Simulation summary

Formula & Space group & Case & Theory & Remark & Result \\
\hline
SbNbC$_2$ & P6$_3$mc & - & PET-OMat-S (machine-learned potential) & - & formation energy 0.68 eV per atom \\
ordered Ge$_{0.5}$Si$_{0.5}$O$_2$ & Cmmm & - & DFT-HSE06 & - & computed smallest direct gap 5.441 eV \\
Sr$_2$HfSnO$_6$ (strontium hafnium tin oxide) & P4/m & - & DFT-PBE & without LO-TO splitting & highest zone-center phonon frequency 743 cm⁻¹ \\
ordered Mo$_{0.75}$W$_{0.25}$S$_{1.25}$Se$_{0.75}$ & P3m1 & +1.6% biaxial strain in the (0001) plane & PBE+D3(BJ) & - & computed band gap 0.56 eV \\